Simulation summary

We ran an independent-particle absorption spectrum (r2SCAN+rVV10, shifted to HSE06's gap) on Rb2SBr6 (Fm-3m, cubic) (gap: HSE06, wavelength: 589, thickness: 500) and found that its calculated absorption onset relative to the band gap is 0.35 eV, its polarization anisotropy of the absorption onset is 0.00 eV, its optical absorption coefficient α at 589 nm is 0.00 per μm, its theoretical maximum solar cell efficiency for a film 500 nm thick is 12.7 %, its 589 nm refractive index is 2.95 and its birefringence at a wavelength of 589 nm is 0.000.

When CsRbCd2F6 (P4/mmm) is calculated with r2SCAN+rVV10, the static εr is 9.3.

We ran DFT (r2SCAN) on NBBF (NaBe2(BO3)F2) (P2_1, monoclinic) and found that its net spin moment is 0.00 μB/atom.

When InPd5Ge (P4/mmm, tetragonal) is calculated with phonons alone in PBEsol, at 300 K, the electron mean free path at 300 K is 19.7 nm.

We ran AMSET (r2SCAN's bands fitted to HSE06's, with spin-orbit coupling) on KGaSbH (P3m1) (temperature: 600, bands: hse06, carriers: electrons, doping: 19) and found that its ratio of POP to total scattering rate for electrons in the pristine crystal at T = 600 K is 90 %, its polar optical phonon scattering rate of electrons in the pure crystal at 600 K is 55.2 per ps and its AMSET thermopower at n = 10¹⁹ cm⁻³ and T = 600 K is -147 μV K⁻¹.

When Ca2ZnSi2O7 (P-421m) is calculated with r2SCAN, averaged at 300 K, the mean hole effective mass mh* is 3.71 m0.

We ran hybrid DFT (HSE06) on BaN3I (P2_1/m, monoclinic) and found that its calculated band gap is 4.06 eV.

We ran r2SCAN, at 300 K with vibrations on ZrIrSb (F-43m) and found that its r2SCAN volume at 300 K including vibrational effects is 21.27 Å³ per atom.